Calculated properties

fluorine-terminated m-HfO2(001) with a bridging F density of 7.6 nm⁻², surface Hf atom (bonded to 4 O and 2 F, and to O of the adsorbate; 1.0 Å below the adsorbate-free surface's top heavy atom) beside intact adsorbed EtOH, adsorbed at a surface density of 0.95 × 10¹⁴ per cm² | r2SCAN+rVV10 (remark: one of several forms of this termination; the surface is metastable, as it has a lower form) | min. Hf-O bond distance: 1.94 Å | length of the longest hafnium–oxygen bond: 2.26 Å | min. Hf-F bond distance: 2.10 Å | length of the longest hafnium–fluorine bond: 2.17 Å | bond length between surface Hf and adsorbate O: 2.23 Å
GaN:Be,Sn (4.17 and 4.17 cat%, respectively), layered hexagonal structure with the layers fixed flat, σ = 0, single SQS configuration, Ga44Be2Sn2N48 | HSE06 on r2SCAN+rVV10 geometries (remark: not checked against measurements) | E − Ewz: 464.2 meV per formula unit
amorphous InGaZnO4 with 6.9 OH/nm², band of the antisymmetric deformation of CH3 bonded to Ga (4 modes per cell) at the reacting site before the step O-GaMe2* + H2O → O-GaMe(OH)* + CH4 (earlier: GaMe3 binds at O-H and loses Me as CH4), 1.2 nm² supercell | DFT (PBEsol) (remark: such values missed their lab check in r2SCAN+rVV10; one small patch, and a learned potential made the glass; noisy force constants) | intensity-weighted band centre (harmonic): 1380 cm^-1
alpha-quartz SiO2 (P3221), Ga on Si's site next to Ga on Si's site, in its lowest form at each charge | DD-r2SCAN (remark: the supercell may bias an open shell's anisotropy; not checked against measurements) | gradient of formation energy against tensile biaxial strain, (001) plane, charge -1, p-type limit (EF at VBM): -93 meV/% | strain sensitivity of the defect formation energy under [100] uniaxial tensile stress, signed minimum over orientations (q = -1, Fermi level at VBM): -58 meV/% | upper limit over orientations of the formation energy vs. tensile strain slope, uniaxial stress along [100], charge -1, Fermi energy at the valence band edge: -27 meV/%
the transition state of the gas-phase addition RuOF4 + SiH2Cl2 → Ru(SiH2ClO)ClF4, singlet path | ωB97X-D3(BJ) (remark: spin-contaminated) | distance between the Si and Cl atoms of the bond being broken: 2.35 Å | Si-Cl Mayer bond order (breaking bond): 0.62 | bond-forming Ru···Cl distance: 2.43 Å | BO_Mayer(Ru–Cl) of the forming bond: 0.70 | bond-forming Si···O distance: 1.93 Å | BO_Mayer(Si–O) of the forming bond: 0.52
Ir(CH2CHCHCH2)Cp adsorbed on Ir(211) precovered with 1.6 (Cp) per nm², 1.82 nm² surface supercell | rev-vdW-DF2 (remark: this method missed its lab check on clean surfaces) | formation energy (against Ir(CH2CHCHCH2)Cp(g)): -3.80 eV | adsorption energy difference from the bare surface (positive if weaker): 0.66 eV
a single Fe adatom at a B step (with a triangular microfacet) of Rh(111) | transition-state theory on r2SCAN+rVV10 with PBEsol's prefactor (remark: this method missed its lab check on barriers; the slab's magnetism may be an artefact; the prefactor is assumed, and may be tenfold off) | per-path rate constant for interlayer exchange down the step at 25 °C: 1.7e+06 s⁻¹ | per-path rate constant for interlayer exchange down the step at 100 °C: 3.1e+07 s⁻¹ | per-path rate constant for interlayer exchange down the step at 250 °C: 8.1e+08 s⁻¹ | per-path rate constant for interlayer exchange down the step at 400 °C: 4.9e+09 s⁻¹
amorphous In-Ga-Zn-O (In:Ga:Zn = 3:1:1), O atom (neighbours Ga at 1.86 Å (which has 4 O), In at 2.06 Å (4 O), In at 2.18 Å (6 O)), quenched structure 5, no defects, broadening of 1 eV, energy axis shifted so the ZnO peak matches experiment | r2SCAN with half a core hole (remark: not checked against measurements; a learned potential made the glass) | X-ray absorption cross section at the single peak of the oxygen K edge: 1.11 Mb
substitutional H on an O site in amorphous indium yttrium oxide (In/Y = 5/1), Fermi level at the conduction-band minimum, relative to ½O2 and ½H2 | HISS (remark: a learned potential made the glass; not checked against measurements; some of its traps are shallow in r2SCAN, and may ionise in a larger cell) | formation energy spread (1σ) over sites at charge -1: 0.40 eV
free-standing (101) slab of tetragonal (P42/nmc) HfO2 with 6 cation layers, indexed on a 3.6 × 3.6 × 5.2 Å cell, with 2 H2O taken up on each face, doped with 2 Y for Hf and 1 O vacancy per 45 Å² cell, dopants in the second cation layer at the face with the lower vacuum level before doping | r2SCAN+rVV10 (remark: not checked against measurements; sensitive to the arrangement of H) | vacuum-level step of the doped film minus that of the undoped film (each as the originally higher-level face minus the other): 1.29 eV
otherwise clean GaN(10-10), with one Mg atom in the nearest like top site that isn't bonded to the site, reaction CH3* + H* → CH4(g) (recombinative desorption) at two bonded surface atoms (Ga-CH3 and N-H), 1.32 nm² cell | HSE06-D3(BJ)//r2SCAN+rVV10 (remark: r2SCAN+rVV10 missed its lab check on barriers) | Ea: 2.32 eV | energy barrier of the reverse surface reaction, from adsorbed products: 1.04 eV
zinc blende GaSb, Ca_Ga | hybrid DFT (HSE06) (remark: not checked against measurements) | most positive stable charge: 0.00 e | lower end of the stable charge-state range: -1 e
zinc-blende GaAs (F-43m), Se on As's site next to a vacancy of Ga, charge 0, spin 1, about Cs symmetry, nucleus: As with 4 Ga at 2.45 to 2.48 Å, 4.09 Å from the atom with the most spin, mean of 2 alike | DD-PBE0 on HSE06 geometries (remark: the ground state is unsure; the isotropic part lacks core polarization) | ⁷⁵As isotropic hyperfine coupling constant a_iso: 10.8 MHz | ⁷⁵As anisotropic HFCC (A∥ − A_iso)/2: 8.14 MHz
α-Al2O3 (R-3c, rhombohedral), Sc_Al, charge +1, spin 1/2, about C1 symmetry, nucleus: Al with 6 O at 1.82 to 1.99 Å, 1.86 Å from the atom with the most spin | DD-PBE0 on HSE06 geometries | ²⁷Al CQ: -2.75 MHz | integrated spin magnetization in the atom's Voronoi volume: -0.010 electrons
formation of SiHI2 and HF from SiH2I2 and a free F atom via gas-phase abstraction | r2SCAN-D4//ωB97X-D3(BJ) | molar reaction enthalpy ΔrH at T = 298 K: -210.8 kJ mol⁻¹
bare WC(0001), ending in W, ordered monolayer of the phosphonic acid C4H11O3P (R-PO(OH)2 → RPO3H* + ½ H2, R = butyl), 4.55 molecules per nm², 1 per cell | optB88-vdW on rev-vdW-DF2 geometries (remark: not checked against measurements) | ΔE_rxn per molecule (vs uncoated surface + gas, negative if favourable): -3.41 eV
a-Si3N4 with 4.3 NH2/nm² and 4.3 NH/nm², etch step (*N)2(*NH)Si(NH2) + HF(g) + H2O(g) → (*N)(*NH)SiF(NH2) + *NH + H2O(g) (HF breaking the Si-N back bond (to *N), with H2O as the proton's relay), reaction site: Si, initial bonds to N: 1.71, 1.71, 1.81 and 1.85 Å, bond broken: 1.81 Å, cell area: 1.16 nm² | r2SCAN+rVV10 (remark: its edge-sharing tetrahedra may be unusually reactive; one patch of a glass that a learned potential made; one site of one small amorphous model; the surface is metastable, as it has a lower form) | calculated Eg (thin slab with surface states, after the step, any gaseous product desorbed): 3.74 eV
I* on Al-terminated Al3Ta(110) with C preadsorbed at a coverage of 8.6 nm⁻², 1.4 nm² surface supercell | rev-vdW-DF2 (remark: this method missed its lab check on clean surfaces; the surface itself rearranges; the layer rearranges into a lower form than its reference; the layer has a lower arrangement that the search missed; may include a further rebuilding of the surface) | adsorption energy E_ads (negative = bound): -3.78 eV
amorphous In-Ga-Zn oxide (In:Ga:Zn = 4:1:1), O atom (bonded to 1 In, 1 Ga and 1 Zn; 2.66 Å from the defect) at an O vacancy (charge +2; the missing O was bonded to 2 In and 1 Zn; nearest metals In at 2.3 Å, Zn at 2.4 Å, In at 2.6 Å, Zn at 2.9 Å and In at 3.1 Å) | DFT (r2SCAN) (remark: not checked against measurements; a learned potential made the glass; without the cell's charged background, about 0.2 eV higher per unit of positive charge; with the core hole its sign may differ) | initial-state O 1s core-level binding energy shift relative to the O average in the defect-free film: 0.05 eV | initial-state O 1s core-level shift (CLS) from the same atom's binding energy in the pristine structure: 0.12 eV
intact Si-O bond near the interface of HfO2/SiO2 on Si(110), 1.0 Å into the amorphous SiO2 from interface 1, the upper (110) face of Si against SiO2, total charge 0, reaction: among the atoms of Si-O + H2, a step that breaks H-H and forms O-H and Si-H | RPBE (remark: one path at one site in one model; may include a change elsewhere in the stack; the reactants have a lower arrangement; not checked against measurements) | ΔEIS vs. neutral site + H2(g): 1.26 eV
wurtzite GaN (P63mc), Si on Ga's site next to interstitial F, charge 0, Cs symmetry, local vibrational mode: the 3rd highest of 10 found about its light atoms | DFT (r2SCAN) (remark: further local modes may be missing; may lie within the host's longitudinal optical band) | harm. freq.: 780 cm^-1 | harmonic vibrational frequency with silicon-30 substituted for the defect's silicon-28 atom: 779 cm^-1
reaction Pt(MeCp)(CH3)3(g) + 13 O2(g) → Pt(s) + 9 CO2(g) + 8 H2O(g) | rev-vdW-DF2 (remark: this method missed its lab check, putting depositions too far uphill) | electronic energy change of the reaction, ΔE: -54.99 eV | Gibbs reaction energy at 200 °C, all gases at 1 bar each: -56.16 eV | Gibbs reaction energy at 300 °C, all gases at 1 bar each: -56.48 eV | Gibbs reaction energy at 400 °C, all gases at 1 bar each: -56.80 eV
a 2-atom Ni cluster on bare rutile TiO2(110), lowest form found, unreacted with the surface | DFT (PBEsol) (remark: the same calculation in r2SCAN+rVV10 missed its lab check; depends on the slab's thickness) | cluster binding energy per atom vs. separated adatoms on the surface (positive = bound): 0.16 eV | adatom detachment energy (one atom, final state an isolated adatom): 0.32 eV | formation energy per metal atom (reference: bulk metal): 2.12 eV | Eb = (E_slab + n E_atom − E_cluster/slab)/n: 3.34 eV
Al2O3 on Ga-terminated GaAs(001), Ga atom (bonded to 1 O at 1.86 Å, 1 Cl at 2.22 Å and 2 As at 2.41 to 2.42 Å; bonded to the added Cl; 0.8 Å into the GaAs from the interface) at a Ga dangling bond (backed by two As and one O) with added Cl (charge 0; 0.2 Å into the GaAs from the interface) in a stack | HSE06 ΔSCF (remark: atoms' shifts narrowly missed their lab check; one small model of the interface) | Ga 2p XPS chemical shift relative to the average binding energy inside defect-free GaAs: 0.51 eV
C-type Sc2O3, nearest-neighbor N_O–F_O pair, q = -1, point group C1 | DFT (r2SCAN) | mean separation of the defect's nitrogen atom from 3 neighbouring scandium atoms: 2.063 Å | mean separation of the defect's fluorine atom from 2 neighbouring scandium atoms: 2.147 Å | net spin magnetic moment: 1 Bohr magnetons
substitutional P on the Al sublattice at the Al3Sc(111)/Si-terminated 3C-SiC(111) coincidence interface, 1.16 nm² of interface per solute atom, surface cell ratio 4:13, relative rotation 13.9°, residual SiC strain 4.1% / 4.1% | RPBE (remark: the same calculation in r2SCAN missed its lab check; an idealized interface, with no sites tried inside the SiC; the conductor would break within itself first; includes a transfer of charge that parted faces wouldn't have) | change in ideal work of separation per segregant atom, Rice-Wang thermodynamic model, segregant on the SiC fracture surface (negative if embrittling): -0.17 eV
zinc at the Σ13 (431) symmetric tilt boundary about the [-111] axis in fcc copper, replacing Cu, 3.07 solute atoms per nm² | PBEsol + Landauer transport (remark: the same calculation in r2SCAN missed its lab check on pure metals' clean boundaries; may not be converged) | excess specific resistance relative to the clean boundary: -0.013 fΩ m² | resistance-area product: 0.128 fΩ m² | average probability of electron reflection: 12.9 % | Landauer conductance divided by cross-sectional area: 1.009 ×10¹⁵ S/m²
tetragonal TiAlN2 (I4_1/amd, tetragonal), Cl hopping between interstitial positions, resting state: Cl_N + kicked-out N | RPBE on rescaled r2SCAN geometries (remark: not checked against measurements; the small cell strains the interstitial, raising its energy; the small cell strains the saddle, raising its energy; a lower path may have been missed; by separate channels that join only at a higher energy) | migration energy Em within the (001) plane excluding ZPE: 3.24 eV | migration energy Em within the (001) plane including r2SCAN ZPE: 3.23 eV
amorphous In-Zn oxide (In:Zn = 1:2), O atom (bonded to 3 In and 1 Zn; 2.95 Å from the defect) at interstitial H (charge -1; as a hydroxyl; nearest metals In at 2.5 Å, In at 2.6 Å, In at 2.8 Å, In at 2.9 Å and In at 3.3 Å) | LAK on r2SCAN geometries (remark: such values missed their lab check; a learned potential made the glass; metals trap two of the electrons, and in HSE06 such forms are almost never as stable as charge +1; includes a lasting rearrangement of the glass) | oxygen-17 quadrupolar coupling C_Q: -1.88 MHz
β-ZrF4(100) with one added ZrF4 unit, reaction Zr* + 4 F* + 3 HCOOH(g) → ZrF(HCOO)3(g) + 3 HF(g) at the added Zr atom (originally bonded to 6 F), surface unit cell of 1.54 nm² | ωB97M-V//r2SCAN+rVV10 (remark: r2SCAN+rVV10 missed its lab check on which materials etch) | overall ΔE per removed atom: 2.50 eV
single interstitial Ir atom in a-Hf2Si2O5N2, q = +2, average of the lowest-energy sites of the cells | DFT (r2SCAN) (remark: this method missed its lab check; a learned potential made the glass) | dNN of Ir: 1.98 Å
gaseous AlHMeCl, name: chlorohydrido(methyl)aluminium | binary-encounter-Bethe (BEB) theory on G0W0 levels//ωB97X-D3(BJ) (remark: not checked against measurements) | energy of the electron-impact ionisation cross-section maximum: 65 eV